First-principles data

Task: estimate the DFT-PBEsol result for Cs2NaFeF6 (space group Fm-3m).
Answer: K_0 40 GPa

Task: estimate the MACE-MPA-0 (machine-learned potential) result for Mg₂Lu₃In (space group Cmmm).
Answer: K_0 51 GPa

Q: What does SevenNet-0+D3(BJ) (machine-learned potential) give for ZrSb₂O₆F₂ (space group P3̄m1)?
A: The K_0 is 48 GPa.

Q: What does DFT (LDA) give for CaCd (space group Pnma)?
A: The K_0 is 36 GPa.

Task: estimate the PET-OMat-S (machine-learned potential) result for FeTlAl (space group I4mm).
Answer: K_0 65 GPa

Task: estimate the SevenNet-l3i5 (machine-learned potential) result for Y₃HfO (space group Pm3̄m).
Answer: K_0 89 GPa

Q: What does MACE-MPA-0 (machine-learned potential) give for CrCo₃ (space group Pmmn) (lattice parameters set to CrRu₃ values)?
A: The K_0 is 46 GPa.

Task: estimate the DFT-PBEsol result for Hf₃C₂ (space group P3̄m1).
Answer: K_0 169 GPa

Task: estimate the DFT-PBEsol result for Au₃In (space group Pmmn).
Answer: K_0 141 GPa

Task: estimate the DFT-PBEsol result for Ba3ZnAlSn2 (space group Imm2).
Answer: K_0 32 GPa

Task: estimate the DFT-r2SCAN result for kotulskite (palladium monotelluride).
Answer: K_0 105 GPa

Q: What does DFT-PBEsol give for NiGe (nickel monogermanide) (space group P4/mmm) (lattice parameters set to NiSi values)?
A: The K_0 is 284 GPa.

Task: estimate the r2SCAN+D3(BJ) result for Au2N2C2SO (space group Pm).
Answer: K_0 17 GPa

Q: What does DFT-PBEsol give for Sc₅Au₃ (space group P4/mmm)?
A: The K_0 is 83 GPa.

Q: What does DFT-PBEsol give for Zr₄WMn₅ (space group P4/mmm) (lattice parameters set to Ti₄WMn₅ values)?
A: The K_0 is 328 GPa.

Task: estimate the DFT-HSE06 result for V₂PtNi₃ (space group P4/mmm).
Answer: K_0 234 GPa

Task: estimate the DFT-PBEsol result for RaBi₂O₆ (space group P3̄1m).
Answer: K_0 73 GPa

Q: What does SevenNet-0 (machine-learned potential) give for LuMoFe (space group Imma)?
A: The K_0 is 124 GPa.

Task: estimate the PET-OMat-S (machine-learned potential) result for La4Fe4AlGa (space group C2).
Answer: K_0 45 GPa

Q: What does rVV10 give for C20H8Br2Mn2O8S2 (space group P-1)?
A: The K_0 is 14 GPa.

Task: estimate the SevenNet-0 (machine-learned potential) result for W₅Rh (space group P4/mmm).
Answer: K_0 338 GPa

Task: estimate the MACE-MPA-0 (machine-learned potential) result for Zr₂PdAg₃Al₂ (space group P3m1).
Answer: K_0 113 GPa

Task: estimate the EAM (force field) result for fcc platinum.
Answer: K_0 281 GPa
Experiment gives it a bulk modulus of 279 GPa.

Task: estimate the DFT-r2SCAN result for MnMo5 (space group Cmmm) (remark: not the ground state).
Answer: K_0 227 GPa

Task: estimate the SevenNet-l3i5+D3(BJ) (machine-learned potential) result for RbAuH₂S₂ (space group Pm) (remark: doubtful: it relaxed to a cell whose proportions differ from the given one's by over 8%).
Answer: K_0 15 GPa

Task: estimate the DFT-HSE06 result for Mg₃Lu₄Al (space group P4/mmm).
Answer: K_0 51 GPa

Task: estimate the DFT-PBEsol result for Al₂B₂P₃As (space group P3m1).
Answer: K_0 102 GPa

Task: estimate the DFT (LDA) result for PbZrS3 (space group Pm-3m).
Answer: K_0 89 GPa

Q: What does MACE-MPA-0 (machine-learned potential) give for BaMnWO₆ (space group P312)?
A: The K_0 is 89 GPa.

Q: What does MACE-MPA-0+D3(BJ) (machine-learned potential) give for RbTlHg₂Sb₂ (space group P3̄m1)?
A: The K_0 is 27 GPa.

Task: estimate the AM05 result for LiLaSe₂ (space group R3̄m).
Answer: K_0 39 GPa

Task: estimate the DFT-PBEsol result for Ag₄Au₅Zn (space group P2/m).
Answer: K_0 146 GPa